First-principles data

amorphous InGaZnO4, O atom (bonded to 2 In and 1 Ga; 2.98 Å from the defect) at an O vacancy holding one H (charge -1; as H on metal; the missing O was bonded to 1 In, 1 Ga and 1 Zn; nearest metals In at 1.5 Å, Ga at 1.6 Å, Ga at 2.6 Å, Ga at 3.5 Å and Ga at 3.6 Å) by LAK on r2SCAN geometries (remark: such values missed their lab check; a learned potential made the glass; the structure isn't a minimum in HSE06; metals trap two of the electrons, and in HSE06 such forms are almost never as stable as charge +1) → C_Q (e²qQ/h) of ¹⁷O 5.29 MHz